Simulation summary

gaseous SnOBr, name: bromooxotin by ωB97X-D3(BJ) → zero-point energy 0.059 eV